| Formula | Space group | System | Functional | Remark | Result |
|---|---|---|---|---|---|
| LiO | P-6m2 | - | DFT (r2SCAN) | - | lattice constant a 3.096 Å; lattice constant c 3.940 Å |
| tetragonal Hf2NbCN2 | I4mm, no. 107 | substitutional Zr impurity at the Hf site (ZrHf) (next to 4 C and 2 N), on 1 of 10 sublattice sites | PET-OMat-S (machine-learned potential) | - | substitution energy 0.13 eV |
| MoAl5 | P6322 | - | r²SCAN+SOC | - | density of states within about 0.4 eV of the Fermi level 0.185 states/eV per atom |
| (11-20) trigonal Zr2N2S surface | P-3m1, no. 164 | 7.2-Å-thick slab | hybrid DFT (HSE06) | - | ionization energy 4.76 eV |
| tetragonal TaRh2Zn | I4/mmm, no. 139 | - | PET-MAD-S 1.6 (machine-learned potential) | without LO-TO splitting | highest zone-center phonon 203 cm⁻¹ |
| scheelite-type UGeO4 | - | - | DFT-PBEsol | - | largest spin moment on one atom 1.949 μB |
| AgH4WNS4 | I-4 | Se substituting for N, 1 in 4 | rev-vdW-DF2 | - | computed widest gap near the Fermi level 1.419 eV; computed gap between filled and empty levels 0.024 eV |
| TaV2Si6 | C222 | (001) surface, 19.2 Å film | DFT (r2SCAN) | - | surface energy 2.29 J/m² |
| orthorhombic Mo2AsP | Pmc2_1, no. 26 | - | DFT (r2SCAN) | - | formation energy -0.42 eV per atom |
| (110) tetragonal Sc5Co4Cu surface | P4/mmm, no. 123 | 8.7-Å-thick slab | HSE12s | - | computed band gap 0.00 eV |
| trigonal Ni2AuCuSn4 | P-3m1, no. 164 | substitutional Zn impurity at the Sn site (ZnSn) (next to 3 Cu and 3 Ni), on 1 of 16 sublattice sites | r²SCAN+SOC | - | density of states within about 0.4 eV of the Fermi level 0.436 states/eV per atom |
| Ba3SnCl2 | Immm | (100) surface, 9.5 Å film | DFT (r2SCAN) | - | density of states within about 0.2 eV of the Fermi level 0.168 states/eV per atom |
| tetragonal Y4ZnAl3 | P4/mmm, no. 123 | substitutional Hf impurity at the Y site (HfY) (next to 4 Al and 4 Zn), dopant: Hf, 12.5% | hybrid DFT (HSE06) | - | density of states within about 0.4 eV of the Fermi level 0.360 states/eV per atom |
| (001) orthorhombic SrPdIn surface | Pnma, no. 62 | 12.7-Å-thick slab | hybrid DFT (HSE06) | - | work function 2.60 eV |
| monoclinic CaRhFeAsP | C2, no. 5 | - | MS1 | - | volume 16.1 Å³ per atom |
| orthorhombic MgPdGa | Pnma, no. 62 | - | MACE-MPA-0 (machine-learned potential) | doubtful: it relaxed to a cell whose proportions differ from the given one's by over 8% | lowest optical phonon at the zone centre (negative if imaginary) 62.28 cm⁻¹ |